Co₃Fe₂Si (P3̄m1, trigonal)
functional: HSEsol
V/N: 11.0 Å3/atom

GeSbZr (P4/nmm, tetragonal), -1% uniaxial strain parallel to [001]
functional: DFT-r2SCAN
mean ε_trans: 0.226 %

CGe₃Si₂ (I4̄m2, tetragonal), (001) plane strained biaxially by -1%
functional: DFT-PBEsol
electronic DOS in a window of about ±0.2 eV centered on the Fermi energy: 0.058 states/eV per atom
energy relative to the unstrained structure: 2.105 meV/atom
average in-plane stress (tensile positive): -1.859 GPa

AgAuNi₂ (Fm3̄m, cubic)
functional: DFT (LDA)
formation enthalpy: 0.19 eV/atom

CuMo₇ (P4/mmm, tetragonal)
functional: DFT-r2SCAN
calculated density: 10.01 g/cc
average distance from each atom to its closest neighbor: 2.703 Å
lattice parameter along the a axis: 6.206 Å
lattice constant c: 3.168 Å
⟨dNN⟩ (Cu site, 14-fold coordination): 2.889 Å

wolframite-type GaTaO4 (P2/c), +2.4% biaxial strain in the (001) plane, other dimensions held
functional: DFT-PBEsol
remark: without LO-TO splitting
maximum zone-center phonon frequency (no LO-TO splitting): 770 cm-1

Ga3PSb2 (Pmm2)
functional: DFT-r2SCAN
formation enthalpy: -0.27 eV/atom

HfSe₆Sn₂ (C2/m, monoclinic)
functional: HSE06+D3(BJ)
calculated smallest valence-to-conduction band gap at the same k-point: 1.124 eV

CuNi₂Ta (I4/mmm, tetragonal)
functional: DFT-r2SCAN
formation enthalpy: -0.19 eV/atom

In₂N₆Sc₃Y (P3m1, trigonal)
functional: SOGGA
formation enthalpy: -1.27 eV/atom

Ca₃F₃N (Pm3̄m, cubic)
functional: TASK
calculated smallest valence-to-conduction band gap at the same k-point: 3.708 eV

AgAuNi₂Si₄Sr₂ (C222, orthorhombic)
functional: DFT-PBEsol
formation enthalpy: -0.46 eV/atom